{"compound": "C15H10CdO6", "space_group": "No. 13", "method": "r2SCAN+rVV10", "formation energy from the elements [eV per atom]": -0.41}
{"compound": "CuNpO4", "space_group": "P21/c", "method": "r2SCAN meta-GGA", "formation energy from the elements [eV per atom]": -2.24}
{"compound": "Sc5Ni4In intermetallic", "space_group": "No. 123", "method": "r2SCAN meta-GGA", "formation energy from the elements [eV per atom]": -0.48}
{"compound": "LaPrH2Cl4", "space_group": "P-6m2", "method": "r2SCAN+rVV10", "formation energy from the elements [eV per atom]": -2.13}